crystal & symmetry & system & theory & remark & result \\
\hline
trigonal BaMnWO6(11-20) surface & P312, No. 149 & 10.2-Å-thick slab & r2SCAN & - & magnetic moment per atom 0.3 μ_B/atom \\
tetragonal Sc5SbTe4 & I4/m, No. 87 & - & SCAN+rVV10 & - & D(E) averaged from about 0.4 eV below to about 0.4 eV above EF 0.679 states/eV per atom \\
triclinic In6GaSb7 & P1, No. 1 & neutral vacant In site (site 2 of 6), 28-atom simulation cell & r2SCAN & - & theoretical energy of the lowest unoccupied state relative to the highest occupied state 0.000 eV \\
monoclinic InGa2AlS6 & C2/c, No. 15 & neutral In on the Al site, 40-atom cell, chemical potentials of the pure elements & PET-OMat-S+D3(BJ) (machine-learned potential) & - & energy of formation 1.2 eV \\
tetragonal V3B2 & P4/mbm, No. 127 & Sb-for-vanadium substitution (12-fold site), sublattice concentration 1/18 & r2SCAN & - & cell length a 5.736 Å; c lattice constant 3.035 Å; ⟨dNN⟩ (dopant site, 12-fold coordination) 2.590 Å; per-atom volume change ΔV/V0 2.249 % \\
orthorhombic FePd6Au5(010) surface & Cmmm, No. 65 & 6.0-Å-thick slab & PBEsol+DMFT & - & theoretical energy gap 0.0 eV \\
monoclinic Sc4Si2TeSe & P2/m, No. 10 & - & PET-OMat-S (machine-learned potential) & - & volume per atom 22 A^3/atom \\
rhombohedral Ga2Al5P4As3 & R3m, No. 160 & neutral vacant Al site (site 1 of 5), 42-atom simulation cell & GAM & doubtful: the moment doesn't fit the electron count, so bands are partly filled on this k-mesh & theoretical largest spacing between adjacent energy levels near the Fermi level 1.169 eV; theoretical energy of the lowest unoccupied state relative to the highest occupied state 0.000 eV \\
Ga4P3Sb & I-42m & (100) surface, 11.2 Å film & HSE06 & - & electron affinity (EA) 4.4 eV \\
hexagonal La6In2Sb(10-10) surface & P-62m, No. 189 & 15.1-Å-thick slab & r2SCAN & - & D(E) averaged from about 0.2 eV below to about 0.2 eV above EF 1.431 states/eV per atom \\
monoclinic Hf4TiSSe9 & Cm, No. 8 & two-dimensional (2D) nanosheet, layer count 2 & HSEsol & - & theoretical energy gap 0.9 eV \\
monoclinic BaHBr2 & P2/m, No. 10 & - & r2SCAN & - & mean Br NN distance 3.105 Å \\
monoclinic Ag4CuAl3(110) surface & P2/m, No. 10 & 4.9-Å-thick slab & HSEsol & doubtful: it includes the strain energy of another functional's geometry & surface energy per unit area 0.9 J m-2 \\
tetragonal Y5RhPd4(110) surface & P4/mmm, No. 123 & 9.8-Å-thick slab & HSE06 & - & theoretical energy gap 0.0 eV \\
orthorhombic BiAlO3 & Pcca, No. 54 & - & HISS+SOC & - & theoretical Eg^dir 3.892 eV \\
Mg2CdHgTe4 & Amm2 & neutral Li interstitial, 32-atom cell, from the pure elements & LDA & doubtful: it includes the strain energy of another functional's geometry & energy of formation -0.5 eV \\
rhombohedral MgIn2HfO6 & R3, No. 146 & neutral H at an interstitial site, 40-atom cell, chemical potentials of the pure elements & optB86b-vdW & doubtful: it includes the strain energy of another functional's geometry & energy of formation 1.5 eV \\
orthorhombic Hf3CuC(110) surface & Cmcm, No. 63 & 6.3-Å-thick slab & r2SCAN & - & vacuum work function 3.2 eV \\
hexagonal YPd2Al & P6_3/mmc, No. 194 & Si-for-Al substitution, sublattice concentration 1/8 & PBEsol & - & ΔE_sub 0.1 eV \\
monoclinic Sc4IrCuAuIn & P2/m, No. 10 & - & r2SCAN & - & D(E) averaged from about 0.4 eV below to about 0.4 eV above EF 0.575 states/eV per atom; excess enthalpy over a mechanical mixture of R-3m Sc4IrCu2In and R-3m Sc4IrAu2In 0.610 meV atom⁻¹ \\
Zr4Pd3PtSnGeSi2 & Cm & - & HSE06 & - & theoretical energy gap 0.8 eV \\
Sr2ZnO3 & Immm & neutral O vacancy (next to 2 Zn), 30-atom cell, from the pure elements & HSE06 & - & energy of formation 4.4 eV \\
orthorhombic Cs2Ca2H2Cl3F & Fmmm, No. 69 & - & HISS & - & electron effective mass 0.58 mₑ \\
tetragonal Ir2CoZn(100) surface & I-4m2, No. 119 & 3.7-Å-thick slab & PBEsol+SOC & - & theoretical energy gap 0.0 eV \\
tetragonal BaSrFe2O6 & P4/mmm, No. 123 & neutral vacant Ba site, 40-atom simulation cell & PBEsol & - & D(E) averaged from about 0.4 eV below to about 0.4 eV above EF 0.343 states/eV per atom; spin polarization near EF -21.98 %; maximum site-projected spin moment 2.724 μ_B \\
Ca2Pd3GaGe4 & P-4m2 & Li substituting for Ga, 1 in 4 & PBEsol & - & D(E) averaged from about 0.4 eV below to about 0.4 eV above EF 0.411 states/eV per atom \\
orthorhombic InAlS2Se & Cmc2_1, No. 36 & two-dimensional (2D) nanosheet, layer count 2 & revTPSS & - & ionization potential (IP) 6.6 eV \\
orthorhombic SnGeO3 & Cmcm, No. 63 & - & rev-vdW-DF2 & - & volume per atom 13 A^3/atom \\
tetragonal SrMg4Y3 & P4/mmm, No. 123 & Ag-for-Mg substitution, sublattice concentration 1/16 & r2SCAN & - & cell length a 5.505 Å; c lattice constant 7.736 Å; ⟨dNN⟩ (dopant site, 14-fold coordination) 3.566 Å; per-atom volume change ΔV/V0 -1.164 % \\
Ti3ZnC2 MAX phase & - & neutral vacant Zn site, 48-atom cell, chemical potentials of the pure elements & PET-OMat-S (machine-learned potential) & - & energy of formation 1.6 eV \\
trigonal GeSiC & P-3m1, No. 164 & neutral vacant C site, 24-atom simulation cell & PBEsol & - & D(E) averaged from about 0.4 eV below to about 0.4 eV above EF 0.202 states/eV per atom \\
Zr2Ti3RuN6 & C2/m & - & r2SCAN+D3(BJ) & - & D(E) averaged from about 0.4 eV below to about 0.4 eV above EF 0.530 states/eV per atom \\